{"compound": "Sr2Mn2OSe2F2", "space_group": "I4/mmm", "system": "ferromagnetically ordered", "method": "PBEsol+U", "computed band gap [eV]": 1.34}
{"compound": "Tl4CdHgSi2Se8", "space_group": "P-42m", "system": "keeping the Tl4CdHgSi2Te8 lattice", "method": "GW (G0W0 from r²SCAN)", "computed band gap [eV]": 1.86}